{"compound": "LaCu2Si2", "space_group": "I4/mmm, tetragonal", "method": "LAK", "remark": "not checked against measurements", "Fermi surface area summed over both spins [Å⁻²]": 19.7, "mean Fermi velocity [×10⁵ m/s]": 7.87, "density of states at the Fermi level [states/(eV atom)]": 0.281}
{"compound": "Nb5B6", "space_group": "Cmmm, orthorhombic", "system": "with lattice parameters ordered a < b", "method": "hybrid DFT (HSE06)", "remark": "not checked against measurements", "Fermi surface area summed over both spins [Å⁻²]": 23.7, "mean Fermi velocity [×10⁵ m/s]": 7.39, "density of states at the Fermi level [states/(eV atom)]": 0.230}
{"compound": "Pd3Be", "space_group": "Cmcm", "method": "RPBE", "remark": "not checked against measurements", "Fermi surface area summed over both spins [Å⁻²]": 24.7, "mean Fermi velocity [×10⁵ m/s]": 6.36, "density of states at the Fermi level [states/(eV atom)]": 0.344}
{"compound": "MoCo2B4", "space_group": "Immm", "method": "DFT (r2SCAN)", "remark": "not checked against measurements", "Fermi surface area summed over both spins [Å⁻²]": 20.9, "mean Fermi velocity [×10⁵ m/s]": 4.66, "density of states at the Fermi level [states/(eV atom)]": 0.254}